First-principles data

reaction AlH3(N(CH3)3)* → AlH2(N(CH3)3)* + H* on Ru(0001) precovered with 1.3 hfac per nm², 1.59 nm² cell, hfac: hexafluoroacetylacetonate by rev-vdW-DF2 (remark: this method missed its lab check on clean surfaces' barriers; the clean surface's value is doubtful; the clean surface's cell may differ in width) → ΔE$_{TS}$ relative to the clean surface (gas-phase reference for both) -0.47 eV
reaction Sc(acac)3* → Sc(CH3C(O)CHC(CH2)O)(acac)2* + H* on Al/Sc-terminated Al3Sc(111) precovered with 10.3 Sc per nm², 2.03 nm² cell, acac: acetylacetonate by optB88-vdW//rev-vdW-DF2 (remark: the same calculation in rev-vdW-DF2 missed its lab check on clean surfaces' barriers; the surface itself rearranges; it binds differently on the clean surface) → ΔE$_{TS}$ relative to the clean surface (gas-phase reference for both) -8.89 eV
the reaction NiCp(NO)* → Ni(Cp)* + NO* on Al/Ni-terminated NiAl(110) precovered with 22.4 Ni per nm², 0.94 nm² cell by r2SCAN+rVV10//rev-vdW-DF2 (remark: the same calculation in rev-vdW-DF2 missed its lab check on clean surfaces' barriers; the surface itself rearranges; may include the slab's own magnetism; the layer rearranges into a higher form than its reference, and a lower one may exist; it binds differently on the clean surface) → ΔE$_{TS}$ relative to the clean surface (gas-phase reference for both) -1.53 eV
H loss from adsorbed (CH$_3$)$_3$CNH$_2$ to give (CH$_3$)$_3$CNH* and H* on Mo(110) after preadsorption of 2.3 C5H5 per nm², 1.75 nm² cell by rev-vdW-DF2 (remark: this method missed its lab check on clean surfaces' barriers; the clean surface's cell may differ in width) → ΔE$_{TS}$ relative to the clean surface (gas-phase reference for both) 0.34 eV